Simulation summary

polar o-Hf₀.₅Zr₀.₅O₂ with 6.25% of the cations replaced by La and 1.56% of the O sites left vacant as compensation, (111) film, equibiaxial strain -2%, one SQS realization (Hf₁₅Zr₁₅La₂O₆₃), lowest unconstrained path found for polarization switching in 32 f.u.; r²SCAN (remark: not checked against measurements); switching barrier E_b: 47.2 meV per formula unit
amorphous InGaZnO4 (cooled at 270 K/ps), O atom (bonded to 1 In, 1 Ga and 2 Zn; 3.76 Å from the defect) at an O vacancy holding one H (charge +1; as H on metal; the missing O was bonded to 2 In and 1 Ga; nearest metals Ga at 1.9 Å, In at 2.1 Å, In at 2.5 Å, Ga at 3.5 Å and In at 3.5 Å); LAK on r2SCAN geometries (remark: such values missed their lab check; a learned potential made the glass); ¹⁷O quadrupole coupling C_Q (eQV_zz/h): -2.11 MHz
aq. reaction producing NH₃ + Si(OH)(NH₂)(NHSiH₃)₂ from Si(NH₂)₂(NHSiH₃)₂ + H₂O, purely implicit solvation in pure water, undissociated molecules at 1 M; PBE0-D3(BJ)/SMD//B3LYP-D4 (remark: checked against only a few measurements); Δ_rG(25 °C): -46.9 kJ/mol
bare W(110) slab, MoCl5 adsorbed on a full inhibitor layer of (dimethylamino)dimethyl(octyl)silane (bound by SiMe2(nOct)(NMe2) → SiC11H26N* + CH3*; 1.3 per nm²), less one molecule per cell,, 1.48 nm² supercell, gas pressure 10 Pa; transition-state theory on r2SCAN+rVV10 (remark: not checked against measurements; the inhibitors move aside, over an unknown barrier; with estimated vibrations); log10 of the equilibrium fractional coverage by the intact molecule at 400 °C, ignoring reactions: 0.0
Cu in Fm-3m, interstitial H, under 1 bar of H2, if no compound forms; r2SCAN+rVV10 on rescaled r2SCAN geometries; common logarithm of the equilibrium H-to-host atom ratio in solid solution at 100 °C: -8.6; common logarithm of the equilibrium H-to-host atom ratio in solid solution at 400 °C: -6.2; common logarithm of the equilibrium H-to-host atom ratio in solid solution at 800 °C: -5.1
monoclinic zirconium dioxide, Te_{O}, 3-fold Zr-coordinated O site, mean distance 2.09 Å, total magnetic moment 1 μB for q = +3 and 0 μB for q = +2, metastable configuration for q = +3; HISS (remark: it has rearranged away from the named sites; one charge is never the lowest (negative U); such barriers missed their lab check, and real ones can be far lower); classical electron capture barrier at charge +3 from the configuration coordinate diagram: 1.54 eV; non-radiative electron-capture barrier by Marcus theory, starting from charge state +3: 1.72 eV
gas-phase reaction Ru(PF3)4 → Ru(PF3)3 + PF3; PBE0-D3(BJ) (remark: this method missed its lab check; a ground state's spin is unsure); BDE_298: 187.4 kJ/mol; entropy of reaction, ΔS_rxn (T = 298 K, P = 1 bar): 178 J/(mol K)
pristine β-Si₃N₄(0001), C atom (in C4H11NSi; bonded to 3 H and N; C-N 1.51 Å) of reacted SiMe3(NMe2) (split into C4H11NSi (on N and Si), H (on N) and CH3 (on Si)), surface concentration Γ = 0.67 nm⁻²; HSE06 ΔSCF on r2SCAN+rVV10 geometries (remark: its lab check passed, but had no case like this; the surface is metastable, as it has a lower form; other products may be lower); C 1s XPS peak position on a binding-energy scale zeroed at the adsorbate-free surface's vacuum level and calibrated with one measured line: 291.85 eV
clean C54-type TiSi₂(001) in comparison with amorphous SiO₂ at a surface OH concentration of 4.1 per nm², initial uptake of MoCl5 after the inhibitor bis(dimethylamino)dimethylsilane (100 Pa; a full layer wherever it stays), under 10 Pa of precursor; transition-state theory on r2SCAN+rVV10 (no better than guessing on published processes) (remark: this method missed its lab check on sticking probabilities; first steps on ideal surfaces, not a film's selectivity; one patch of a glass that a learned potential made; the slab has a lower form; this approach missed its lab check on selectivity); orders of magnitude in uptake-rate ratio, TiSi₂(001) over SiO₂, at 250 °C: 6.8
bare Co(0001), ordered monolayer of the phosphonic acid C12H27O3P (R-PO(OH)2 → RPO3H* + ½ H2, R = dodecyl), 4.76 molecules per nm², 1 per cell; r2SCAN+rVV10 on rev-vdW-DF2 geometries (remark: not checked against measurements; uncertain by about 0.2 μB); adsorbate-induced shift in the spin moment of the FM slab: 0.3 μB per molecule
interstitial N₂ in an amorphous In–Ga–Zn oxide with atomic ratio In:Ga:Zn = 3:1:2, E_F = E_CBM, with respect to N₂(g), site bordering a void, geometry at charge 0: N₂ molecule, one N with d(N–Zn) = 2.48 Å, the other without metal bonds; HSE06 (remark: a learned potential made the glass; not checked against measurements; without dispersion; one site in one model; includes a lasting rearrangement of the glass); E_form, charge state 0: 2.05 eV
Ta vacancy on the Si-terminated (211) surface of CuAl₂-type Ta₂Si, ideal, unreconstructed surface; RPBE + transition-state theory with r2SCAN vibrations (remark: the same calculation in r2SCAN missed its lab check on pure metals' adatoms; another, rearranged cut of this plane is lower; this ideal face wouldn't be stable in equilibrium); log10 of the defect diffusion coefficient in cm²/s at 300 °C perpendicular to [1̄11]: -27.6
Nb on Mo's site beside O on S's site in free-standing monolayer 2H-MoS2; rev-vdW-DF2 (remark: a lower bound, as the guest's own compounds aren't counted; not checked against measurements); E_form (neutral, Mo-rich, Nb ref. bcc Nb, O ref. O₂ gas): -3.22 eV; E_form (neutral, S-rich, Nb ref. bcc Nb, O ref. O₂ gas): -4.56 eV
tetragonal (P42/nmc) ZrO2 with In on 6.25% of the cation sites and compensating vacancies on 1.56% of the O sites, clamped to the polar phase's (001) plane at -2% biaxial strain, in its own lowest orientation, one quasi-random Zr30In2O63 cell; r²SCAN (remark: the same calculation in r2SCAN+rVV10 missed its lab check); mean strain-clamped static permittivity, electronic plus ionic: 41.4; static relative permittivity perpendicular to the film plane, strain held fixed, 4-fold axis lying in the plane: 57.4; smallest principal value of ε_r^S (static): 19.1; intermediate principal value of the clamped static dielectric tensor: 47.0; highest principal component of the static clamped-strain permittivity: 58.1
carbon (C) in Fd3̄m, no. 227, Cr_{C}, neutral charge state, spin moment 2 μ_B, defect density 1×10²⁰ cm⁻³; PBEsol (partly with r2SCAN force constants) + T-matrix and Boltzmann transport (remark: the same calculation in r2SCAN missed its lab check; leaves out scattering by the defect's spin or reorientation; from a small supercell, whose images affect the defect strongly); LTC at room temperature with a 20 nm boundary MFP: 63.2 W/m-K; LTC at room temperature with a 100 nm boundary MFP: 166 W/m-K; LTC at room temperature with a 1000 nm boundary MFP: 311 W/m-K
reaction O2* → 2 O* on Al-terminated RuAl(100) precovered with 16.7 O per nm², cell cross-section 1.07 nm^2; optB88-vdW//rev-vdW-DF2 (remark: the same calculation in rev-vdW-DF2 missed its lab check on clean surfaces' barriers; the layer has a lower arrangement that the search missed; the barrier may be too high, as the path starts above the reactants' lowest state; the surface itself rearranges; counts from the reactant's rearranged layer; the top may be too high, as its layer is in a higher form than the reactant's; any barrier to entering the layer is left out; no saddle was found on the path); energy of the highest point on the proposed path relative to the gas-phase reactant: -2.62 eV
the reaction AlCl2F* → AlCl2* + F* on Al/Rh-terminated RhAl(110); harmonic transition-state theory on RPBE//rev-vdW-DF2; log₁₀ of the forward rate constant k_f (s⁻¹) at 200 °C: 6.8; log₁₀ of the forward rate constant k_f (s⁻¹) at 300 °C: 8.0; log₁₀ of the forward rate constant k_f (s⁻¹) at 400 °C: 8.8; lg(k_rev/s⁻¹) at 300 °C, site-normalised, unit coverages: 10.8; log10 of the reactive sticking coefficient at 300 °C: -0.2
clean Si-Co-Si trilayer-terminated CoSi₂(111), O atom (in C2CoNO3; bonded to C; one of 2 alike) of reacted Co(CO)3(NO) (split into C2CoNO3 (on Co and Si) and CO (on Co)), surface concentration Γ = 0.91 nm⁻²; r2SCAN ΔSCF on r2SCAN+rVV10 geometries (remark: its lab check passed, but had no case like this; other products may be lower); O 1s core-electron binding energy (CEBE) from E_F on a scale anchored to one measured line: 532.68 eV
Σ33 (441)[1-10] symmetric tilt grain boundary in rock-salt TiN; r²SCAN; largest interstitial void radius, measured to the nearest nucleus: 2.00 Å
gaseous RhF2⁻, triplet, anion of: rhodium difluoride; r2SCAN-D4//ωB97X-D3(BJ) (remark: the singlet is spin-contaminated, so the true gap is probably about twice this); singlet energy relative to the triplet (without ZPE): 0.47 eV
ferroelectric orthorhombic phase of HfO₂ with 75% Zr on cation sites, the dopants filling neighbouring cation layers perpendicular to [100] one after another, mechanically free, Zr₂₄Hf₈O₆₄ cell, lowest of the unconstrained pathways found for reversing the polarization of 32 formula units; HSE06 on r2SCAN+rVV10 geometries; theoretical VBM–CBM gap (at the transition state): 5.8 eV
O_i defect in amorphous In-Ga-Zn oxide, cation ratio In:Ga:Zn = 5:1:6, E_F = E_CBM, μ = ½E(O₂); DD-PBE0 (remark: a learned potential made the glass; not checked against measurements, and a related check on crystals missed); standard deviation of the formation energy over sites, charge state 0: 0.29 eV; standard deviation of the formation energy over sites, charge state -2: 0.34 eV
L12 Ag₃In; TASK (remark: not checked against measurements); resistivity–mean free path product, constant-λ approximation: 9.07 ×10⁻¹⁶ Ω m²
amorphous indium zinc oxide with an atomic In:Zn ratio of 1:1, 11 O atoms (those within 4 Å of the defect) at an O vacancy (charge 0; the missing O was bonded to 2 In and 2 Zn; nearest metals Zn at 1.6 Å, In at 2.0 Å, Zn at 2.1 Å, In at 2.3 Å and Zn at 3.4 Å); r²SCAN (remark: not checked against measurements; a learned potential made the glass; it may ionize in a larger cell); average initial-state O 1s core-level binding energy shift relative to the same atoms in the defect-free structure: 0.10 eV